DFT results

r²SCAN run on Au2Al3Sn (R-3m) finished: volume = 19.9 Å³/atom
HSE run on NZP-type As3NaO12Zr2 finished: calculated band gap = 5.98 eV
r2SCAN+rVV10 run on Mg5Te4Se (R3m), (01-15) surface finished: surface energy = 0.55 J/m2
r²SCAN run on AuCa12Ir6Mg5O36 (No. 2) (remark: the magnetic order is undecided) finished: net moment = 0.05 μB/atom
r2SCAN+rVV10 run on CdF2·2H2O (No. 119) finished: net moment = 0.00 μB/atom
r2SCAN+rVV10 run on potassium lanthanum indium telluride (KLa4InTe4) (No. 10), (10-3) face finished: surface energy = 0.62 J/m2
r2SCAN+rVV10 run on intermetallic K4LiIrSn9 (No. 107) finished: density = 4.53 g/cm³, energy above competing phases = 62 meV/atom, cohesive energy = 3.21 eV/atom
HSE run on Ag5Cs10MnTa4Te20 (No. 15) finished: calculated band gap with spin-orbit coupling = 0.58 eV
r2SCAN+rVV10 run on ordered NbPtIn0.75Ga0.25 (No. 25) finished: largest atomic moment = 0.10 μB, magnetisation = 0.00 T, size of the spin polarisation at Fermi level = 0.00 %
r2SCAN+rVV10 run on thorium molybdenum selenide (ThMo6Se8) (No. 148) finished: shear modulus = 53 GPa, Young's modulus = 134 GPa
HSE run on silver beryllium indium selenide (AgBe2InSe4) (No. 82) finished: calculated band gap = 2.07 eV
HSE run on magnesium hafnium tantalum oxide (MgHfTa2O8) (No. 15) finished: calculated least direct gap = 5.92 eV, density = 8.32 g/cm³, energy above competing phases = -5 meV/atom
r²SCAN run on AsMo4O16Rb5 (No. 2) finished: energy of formation = -2.14 eV/atom
r²SCAN run on calcium nickel silicide (CaNiSi) (No. 198) finished: density = 3.72 g/cm³, energy above competing phases = 14 meV/atom, cohesive energy = 4.38 eV/atom, states at Fermi level = 0.20 per eV per atom
r2SCAN+rVV10 run on SrSc2Hf4S12 (P-31m) finished: net moment = 0.00 μB/atom
r2SCAN+U run on trirutile Cr2O6W finished: density = 6.81 g/cm³, energy above competing phases = -19 meV/atom; vs measured: density 6680 kg/m³, or 6.68 g/cm³
r²SCAN run on antiperovskite BiCa3N(100) slab (No. 221) (remark: may be polar) finished: surface energy = 0.99 J/m2
r2SCAN+rVV10 run on Ca3MgTe4 (R-3m) finished: shear modulus = 27 GPa, Young's modulus = 68 GPa
r2SCAN+rVV10 run on barium platinum oxide (Ba2PtO3) (No. 71) finished: volume = 17.4 Å³/atom
r2SCAN+U run on cerium yttrium aluminum oxide (CeYAl2O6) (No. 155) finished: volume = 10.5 Å³/atom
r²SCAN run on potassium copper silicide (K7CuSi8) (No. 205) finished: shear modulus = 11 GPa, Young's modulus = 28 GPa
GGA-PBEsol run on lutetium hafnium nitride (LuHfN2) (No. 166), neutral N vacancy, N-rich finished: defect formation energy = 4.17 eV
r²SCAN run on intermetallic RuIr3 (No. 194) finished: energy of formation = 0.00 eV/atom
HSE run on Be3Ga2O18Si6 (No. 192) finished: calculated least direct gap = 6.76 eV
r²SCAN run on intermetallic Co3Pd (No. 166) finished: energy of formation = 0.07 eV/atom
r2SCAN+rVV10 run on B5CRb (No. 83) finished: energy of formation = -0.12 eV/atom
the study of adsorption in HSE06 (starting from r2SCAN's structures) run on bismuth copper bromide (BiCuBr4) (No. 88), (100) face finished: adsorption energy of CO by HSE06 = -0.52 eV
r2SCAN+rVV10 run on As4CsGa6Ge7Rb2 (No. 216) finished: density = 5.30 g/cm³, cohesive energy = 3.35 eV/atom, states at Fermi level = 0.176 per eV per atom
DD-r2SCANH with spin-orbit coupling run on CdGeLi2O4 (No. 121) finished: calculated band gap = 5.40 eV
r²SCAN run on intermetallic TiAu3 (No. 139) finished: shear modulus = 45 GPa, Young's modulus = 123 GPa
r2SCAN+U run on lanthanum vanadium oxide (LaVO4) (No. 88) finished: density = 5.22 g/cm³, energy above competing phases = 17 meV/atom
r2SCAN+U run on NiO4Se (No. 63) finished: bulk modulus = 83 GPa